Crystal  Space group  Case  Functional  Remark  Interstitial Cl–vacancy binding energy without zero-point correction (positive = attractive) [eV]  Cl–vacancy binding energy (relative to interstitial Cl, positive for attraction, with r2SCAN ZPE correction) [eV]
Al3Ni2  P-3m1  one Cl atom captured by the Al monovacancy, the lowest of the inequivalent Al sites, Cl next to 3 Al and 1 Ni, host Ni displaced off the lattice sites  PBEsol on rescaled r2SCAN geometries  not checked against measurements; the lowest interstitial has a host atom off its site, which may take a high barrier to reach; in the undisturbed crystal it would dissolve less, bind to vacancies much more strongly and perhaps move faster; includes the vacancy's move to another kind of site  2.42  2.42